Calculated properties

crystal; system; theory; remark; energy relative to the bulk rutile (P42/mnm) phase without strain [meV per cation]; energy of the equally strained crystal that it was cut from relative to the bulk rutile (P42/mnm) phase without strain [meV per cation]
anatase TiO2 (001) (bulk I41/amd, free-standing slab, 6 cation layers); +2% in-plane biaxial strain, unpassivated; r2SCAN+rVV10; "not checked against measurements; these methods wrongly put other TiO2 phases below rutile"; 453.3; 22.2